| Compound | System | Method | Remark | Result |
|---|---|---|---|---|
| a-HfO$_{2}$ (initially 6.7 OH/nm²) with 5.0 OH/nm² replaced by Br | reaction OH(surface) + 1/2 Br2(g) → Br(surface) + 1/2 O2(g) + 1/2 H2(g), surface unit cell of 1.20 nm² | r2SCAN+rVV10 | not checked against measurements; a rebuilt layer, which a real surface needn't reach; one patch of a glass that a learned potential made | mean reaction energy (from zero up to this coverage) 1.69 eV |
| β-Si$_{3}$N$_{4}$(0001) with 6.0 OH/nm² and 6.0 NH/nm² | reaction O-H* + HfCp(OMe)3 → O-Hf(OMe)3* + CpH (HfCp(OMe)3 = (cyclopentadienyl)trimethoxohafnium), 1.50 nm² periodic slab, gas held at 10 Pa | transition-state theory on HSE06-D3(BJ)//r2SCAN+rVV10 | r2SCAN+rVV10 missed its lab check on sticking probabilities; a higher saddle may lie on the way; the slab has a lower form; with estimated vibrations | log10 of the rate constant of the reaction from the adsorbed state in s⁻¹ (250 °C) 2.7 |